Calculated properties

| compound | system | theory | lower bound on the transition state's imaginary frequency [cm-1] |
|---|---|---|---|
| low-cristobalite SiO$_2$(101) carrying 4.9 single (Q³) SiOH groups per 100 Å² | reaction O-WF5* + glycol → O-WF4(OCH2CH2OH)* + HF (co-reactant's ligand exchange; following O-H* + WF6 → O-WF5* + HF; the grafted W is bonded to one O of the surface), A$_{cell}$ = 1.63 nm² | r2SCAN+rVV10 | 326 |